{"formula": "MgNSbSr₂", "sg": "P4/mmm, tetragonal", "xc": "PBE0-1/3", "remark": "doubtful: it includes the strain energy of another functional's geometry", "E_mix (ref. Sr₃NSb and Mg₃NSb, both Pm3̄m) [meV atom⁻¹]": 40.58}